Calculated properties

HSE06 on r²SCAN geometries gives an O atom (bonded to 1 In and 2 Ga; 3.97 Å from the defect) (the higher in coupling of 2 such) at interstitial H (charge +1; as a hydroxyl; nearest metals Zn at 2.3 Å, Zn at 2.4 Å, In at 2.5 Å, Ga at 2.7 Å and Ga at 3.4 Å) in low-density amorphous InGaZnO4 (5.53 g/cm³) (remark: such values missed their lab check; a learned potential made the glass) a ¹⁷O quadrupolar coupling constant C_Q of 6.24 MHz.